{"compound": "CsPbBr3", "space_group": "P4/mbm", "method": "rev-vdW-DF2", "calculated band-gap energy [eV]": 1.77}
{"compound": "HgZn4S2Te3", "space_group": "R3m", "method": "Stillinger-Weber (force field)", "elastic stiffness constant C44 [GPa]": 22.80, "Poisson's ratio νH in the Hill approximation": 0.344, "polycrystalline longitudinal elastic wave velocity vl [km/s]": 4.468, "aggregate shear-wave velocity VS [km/s]": 2.181, "Debye temperature from elastic constants [K]": 247.2}
{"compound": "KHSeO3", "space_group": "P-1", "method": "DFT-r2SCAN", "enthalpy of formation [eV per atom]": -1.31, "experimental value": "KHSeO3 (phase not stated): formation enthalpy -1.3361 eV/atom (polycrystal, 298.15 K, solution calorimetry)"}
{"compound": "GaV3Y4O12", "space_group": "#2", "method": "DFT-r2SCAN", "mean atomic volume [Å³/atom]": 11.2}
{"compound": "ScPt2Ag", "space_group": "P4/mmm", "method": "DFT-r2SCAN", "enthalpy of formation [eV per atom]": -0.88}
{"compound": "Hg3SSe2", "space_group": "#156", "method": "GAM", "mean atomic volume [Å³/atom]": 31.3}
{"compound": "Sr3AsClBr2", "space_group": "#123", "system": "(001) biaxial strain, ε = +0.5%", "method": "DFT-PBEsol", "conduction-band effective mass [m_0]": 0.38}
{"compound": "cyclohexasulfur (S)", "system": "pressure: 8 GPa", "method": "rev-vdW-DF2", "calculated direct gap Eg,dir [eV]": 1.343}
{"compound": "AuScSr2O6", "space_group": "#225", "system": "pressure: 9 GPa", "method": "DFT-r2SCAN", "remark": "doubtful", "direction-averaged hole mass mh (harmonic mean) [m_0]": 2.153}
{"compound": "WCo2Si2", "space_group": "#139", "method": "PET-OMat-S (machine-learned potential)", "G_Hill [GPa]": 84.16, "E_VRH [GPa]": 223.8, "elastic stiffness constant C11 [GPa]": 316.7, "elastic stiffness constant C12 [GPa]": 182.8, "elastic stiffness constant C13 [GPa]": 152.3, "elastic stiffness constant C33 [GPa]": 362.1}
{"compound": "Ni4TiMg", "space_group": "#216", "method": "DFT (LDA)", "enthalpy of formation [eV per atom]": -0.36}
{"compound": "Pt4Co", "space_group": "#139", "system": "(001) biaxial strain, ε = -0.8%", "method": "DFT-PBEsol", "remark": "doubtful", "magnetocrystalline anisotropy K per atom (K > 0 for an easy axis) [meV atom⁻¹]": 0.376, "uniaxial magnetocrystalline anisotropy constant Ku (positive for easy axis) [MJ/m³]": 4.279, "strain energy Es [meV atom⁻¹]": 2.077}
{"compound": "ZrAuP2", "space_group": "#129", "method": "DFT-r2SCAN", "enthalpy of formation [eV per atom]": -0.62}
{"compound": "Te3As4", "space_group": "#166", "system": "uniaxially strained by -1.5% along [0001]", "method": "r2SCAN+D3(BJ)", "mean transverse normal strain [%]": 0.294}
{"compound": "AuAg3S2", "space_group": "#155", "method": "SG4", "elastic stiffness constant C13 [GPa]": 37.89, "elastic stiffness constant C33 [GPa]": 65.51, "elastic stiffness constant C44 [GPa]": 0.69, "Poisson's ratio νH in the Hill approximation": 0.462}
{"compound": "AuCd2SnBi", "space_group": "P3m1", "method": "DFT-HSE06", "remark": "doubtful: it includes the strain energy of another functional's geometry", "enthalpy of formation [eV per atom]": 0.05}
{"compound": "MnFe11Co4Pd2Ni2", "space_group": "I4mm", "method": "DFT-r2SCAN", "enthalpy of formation [eV per atom]": -0.10}
{"compound": "InPt6Co", "space_group": "#123", "system": "under biaxial strain of +1% in the (001) plane, other dimensions fixed", "method": "DFT-r2SCAN", "remark": "not the ground state", "mean density of states in a window of roughly ±0.2 eV centred on EF [states/eV per atom]": 0.789, "spin polarization near the Fermi level [%]": 5.27, "maximum local spin moment [Bohr magnetons]": 2.370, "strain energy Es [meV atom⁻¹]": 4.508, "average in-plane normal stress (+ tensile, − compressive) [GPa]": 4.694}
{"compound": "TiIn2CoO6", "space_group": "#146", "method": "DFT-r2SCAN", "remark": "doubtful", "direction-averaged hole mass mh (harmonic mean) [m_0]": 4.963}
{"compound": "NiFeRh2Zr8", "space_group": "#90", "system": "under biaxial strain of -2.25% in the (001) plane, other dimensions fixed", "method": "SG4", "mean density of states in a window of roughly ±0.4 eV centred on EF [states/eV per atom]": 1.131}
{"compound": "AuAgRb2Cs2P2", "space_group": "#5", "system": "[010]–[100] shear strain: +3.6%", "method": "TASK", "calculated direct gap Eg,dir [eV]": 1.843}
{"compound": "Nb8Cd", "space_group": "I4/mmm", "method": "vdW-DF-C09", "calculated band-gap energy [eV]": 0.00}
{"compound": "Ni3CoCa2", "space_group": "#12", "system": "uniaxially strained by +1.2% along [010]", "method": "DFT-PBEsol", "a-axis lattice constant [Å]": 8.532, "unit cell dimension b [Å]": 5.096, "cell parameter along the c axis [Å]": 4.932, "crystallographic density Dx [g/cm³]": 5.915, "avg. NN distance rNN [Å]": 2.611, "shortest Co nearest-neighbour distance [Å]": 2.466}
{"compound": "AlAu2Zr", "space_group": "#194", "method": "DFT-HSE06", "remark": "doubtful: it includes the strain energy of another functional's geometry", "enthalpy of formation [eV per atom]": -0.59}
{"compound": "Zr4Co2NiZn", "space_group": "R-3m", "method": "DFT-r2SCAN", "enthalpy of formation [eV per atom]": -0.20}
{"compound": "V2NbGe6", "space_group": "#21", "system": "(010) biaxial strain, ε = -1.5%", "method": "DFT-PBEsol", "mean atomic volume [Å³/atom]": 14.5}
{"compound": "W2S3Te", "system": "nanosheet", "method": "evGW0@r2SCAN", "calculated band-gap energy [eV]": 2.59}
{"compound": "FeCo3Si2", "space_group": "C2/m", "system": "at 10 GPa", "method": "DFT (LDA)", "calculated band-gap energy [eV]": 0.00}
{"compound": "SrHgIn3", "space_group": "I4mm", "method": "SevenNet-0 (machine-learned potential)", "mean atomic volume [Å³/atom]": 29.3}
{"compound": "ZnRuBa2N", "space_group": "#123", "method": "DFT-HSE06", "softest optical mode frequency at q = 0 (negative if unstable) [cm⁻¹]": 26.62}
{"compound": "Na2TeF6", "space_group": "P-31c", "method": "DFT-PBEsol", "conduction-band effective mass [m_0]": 1.84}
{"compound": "Ca4SrBaP2As2", "space_group": "#107", "method": "DFT-HSE06", "calculated direct gap Eg,dir [eV]": 2.509}